Computed values

According to r²SCAN with semicore states, an O atom (bonded to 1 In, 1 Ga and 1 Zn at 1.87 to 2.16 Å) in InGaZnO4 (amorphous, low density, 4.75 g/cm³) (undefected host, quenched structure no. 1) (remark: such values missed their lab check; a learned potential made the glass) has a quadrupole coupling C_Q of ¹⁷O of -4.37 MHz.